{"compound": "Nb4AlB", "space_group": "No. 124", "method": "DFT-r2SCAN", "cell parameter a [Å]": 6.058, "cell length c [Å]": 5.085, "density [g/cc]": 7.288, "mean nearest-neighbour distance [Å]": 2.457, "min. internuclear distance [Å]": 2.440}
{"compound": "MoWPt4", "space_group": "No. 12", "method": "DFT-PBEsol", "average DOS within approximately ±0.4 eV of the Fermi level [states/eV per atom]": 0.542, "formation energy referenced to the Immm phases of WPt2 and MoPt2 [meV atom⁻¹]": -1.965}